KMgVBr6 in C2/c was studied in r2SCAN+U+rVV10, where its V–Br nearest-neighbor distance equals 2.54 angstrom, its Mg–Br nearest-neighbor distance equals 2.65 angstrom and its K–Br nearest-neighbor distance equals 3.21 angstrom.
Within r2SCAN+rVV10, Ba2Sb2As in Immm is found to have an interband imaginary permittivity ε″ at 3 eV of 10 and an interband imaginary permittivity ε″ at 5 eV of 6.7.
Within r2SCAN, CdAl2SiO6 in C2/c is found to have a CBM effective mass of 0.46 m_0.
Within r2SCAN, Mg3Pd4Au in Pmmm is found to have a N(EF) including spin-orbit coupling of 0.22 per eV per atom.
NdC6N9 in Cmcm was studied in r2SCAN, where its electron m* (∥ c) equals 1.0 m_0, its electron effective mass me* along the b direction equals 1.2 m_0 and its me*[100] equals 3.3 m_0.
Within r2SCAN+U+rVV10, MoSeCl3 in C2/c is found to have a CBM effective mass of 43.00 m_0.
PtSbSe in Pmn21 was studied in r2SCAN, where its E_f equals -0.5 eV per atom.
La6Ru2Au in C2/m was studied in r2SCAN, where its bulk modulus B0 equals 38 GPa.
Mg2CrTaN4 in P2/m was studied in r2SCAN, where its bulk-to-shear modulus ratio equals 1.30, its P-wave velocity VP equals 7.85 km s⁻¹, its shear wave velocity equals 4.84 km s⁻¹, its Debye velocity equals 5.34 km s⁻¹, its Debye temperature θD equals 739 K and its minimum phonon thermal conductivity equals 2.1 W/m-K.
Ca2CoVO6 in P2_1/m was studied in r2SCAN+U, where its energy above the convex hull equals 88 meV per atom and its ρ_calc equals 4.41 g cm⁻³.
Within r2SCAN+rVV10, AgPbBiCl6 in P-31c is found to have an Ag 4d PDOS per atom integrated over occupied states of 9.9, a silver 4d band centre (filled states only, valence band top at zero) of -1.60 eV, a Pb 6s PDOS per atom integrated over occupied states of 2.0, a lead 6s band centre (filled states only, valence band top at zero) of -6.63 eV, a Pb 6p PDOS per atom integrated over occupied states of 1.2 and a Bi 6s PDOS per atom integrated over occupied states of 2.0.
Within r2SCAN, Au5Zn6Ga in Cmmm is found to have an interband imaginary permittivity ε″ at 0.5 eV of 143, an interband imaginary permittivity ε″ at 0.75 eV of 74, an interband imaginary permittivity ε″ at 1 eV of 41, an interband imaginary permittivity ε″ at 1.25 eV of 25, an interband imaginary permittivity ε″ at 1.5 eV of 20 and an interband imaginary permittivity ε″ at 2 eV of 19.
Within r2SCAN, CaPtSi in P2_13 is found to have a bulk modulus B0 of 92 GPa.
Within r2SCAN, SrMg2P2 in P-3m1 is found to have a bulk-to-shear modulus ratio of 1.30, a P-wave velocity VP of 6.45 km s⁻¹, a shear wave velocity of 3.97 km s⁻¹, a Debye velocity of 4.38 km s⁻¹, a Debye temperature θD of 458 K and a minimum phonon thermal conductivity of 0.98 W/m-K.
Within r2SCAN, Na2Al2Si3O10·3H2O in Cc is found to have a ⟨V_Bader⟩(Na) of 9.4 Å3, a ⟨V_Bader⟩(Al) of 3.5 Å3, a ⟨V_Bader⟩(H) of 2.0 Å3, a ⟨V_Bader⟩(Si) of 2.7 Å3 and a ⟨V_Bader⟩(O) of 18.1 Å3.
Within r2SCAN+rVV10, CsK2Br3 in P-3m1 is found to have an ab-plane hole mass of 3.6 m_0 and a c-axis hole effective mass of 3.9 m_0.